Calculated properties

When La2STeH2 (space group No. 164) is calculated with PET-MAD-S 1.6+D3(BJ) (machine-learned potential), the bulk elastic modulus is 72 GPa.